| compound | symmetry | functional | occupation n_3d per Cu atom | copper 3d band centre (filled states only, Fermi level at zero) [eV] | occupation n_3p per P atom | phosphorus 3p band centre (filled states only, Fermi level at zero) [eV] |
|---|---|---|---|---|---|---|
| tetragonal CuIr4La2P3 | #115 | r2SCAN meta-GGA | 9.7 | -3.32 | 3.5 | -5.32 |